{"formula": "Ta3WB3", "sg": "R3m", "case": "on the lattice of Ta3WC3", "xc": "r2SCAN", "average nearest-neighbor distance [angstrom]": 2.193, "mean bond length between the B site and its 6 nearest neighbours [angstrom]": 2.207}